Calculated properties

Within HSE06-D3(BJ)//r2SCAN+rVV10 with a CCSD(T) cluster correction, the reaction O-Mg(C5H5)* + H2 → O-MgH* + CpH (co-reactant's ligand exchange; following O-H* + MgCp2 → O-Mg(C5H5)* + CpH; the grafted Mg is bonded to one O and one OH of the surface) on α-cristobalite SiO2(101) with 4.9 single silanols per nm² (1.63 nm² cell) (remark: r2SCAN+rVV10 missed its lab check on barriers) is found to have an activation energy Ea measured from the adsorbed state of 1.35 eV, an ETS relative to the separated reactants of 1.29 eV, a reverse barrier height measured from the adsorbed product state of 0.71 eV and a largest energy rise from any state to any later state along the reaction coordinate, including product desorption of 1.35 eV.
Within rev-vdW-DF2//r2SCAN+rVV10, the etch step (*Ge)(*Si)(*SiF)GeF + HF(g) → (*Si)(*SiF)GeF2 + *GeH (HF breaking the Ge-Ge back bond) on F-terminated Si0.5Ge0.5(100)-(2×1) with one F per dimer atom (reactive Ge (initial bond lengths to F, Si, Si, Ge of 1.75, 2.40, 2.47, 2.43 Å), scission of the 2.43 Å bond, 1.22 nm² supercell) (remark: r2SCAN+rVV10 missed its lab check on barriers; one random arrangement of the alloy) is found to have an Ea (from the adsorbed state) of 1.67 eV, a barrier height relative to the separated reactants of 1.19 eV and an activation energy of the reverse reaction of 0.88 eV.
Within r2SCAN+rVV10, the reaction SH* → S* + H* (decomposition of an adsorbed fragment; the group's H moves to a surface P atom that is three or more bonds from its site, and its S atom bonds to a surface Ga atom that is two bonds from its site) at two bonded surface atoms (Ga-SH and P-H) on otherwise clean GaP(110) (1.25 nm² cell) (remark: this method missed its lab check on barriers) is found to have a ΔE‡ from the start of the reaction path of 0.74 eV and a ΔE‡_rev (from an intermediate) of 0.02 eV.
Within rev-vdW-DF2//r2SCAN+rVV10, the reaction Si-H* + MgCp2 → Si-C5H5* + MgH(C5H5) (ligand's swap with surface hydrogen) on H-terminated Si(100)-(2×1) with one H per dimer atom (1.18 nm² supercell) (remark: not checked against measurements) is found to have an activation energy Ea measured from the adsorbed state of 1.47 eV, an ETS relative to the separated reactants of 0.96 eV, a reverse barrier height measured from the adsorbed product state of 0.22 eV and a largest energy rise from any state to any later state along the reaction coordinate, including product desorption of 1.49 eV.